PBEsol ΔSCF on r2SCAN+rVV10 geometries run on α-cristobalite SiO₂(101) slab with 4.9 Si-bound CH₃ per nm² of surface, N atom (in N2O; bonded to N, and to C of the surface) of reacted N2O (turned into CH3N2O (with CH3 from the slab, on Si)), 0.61 nm⁻² coverage (remark: its lab check passed, but had no case like this; other products may be lower; less sure, as electrons probably drifted into a level that the hole pulls down) finished: core-level N 1s binding energy (from the vacuum level of the adsorbate-free surface, calibrated to one measured line) = 405.66 eV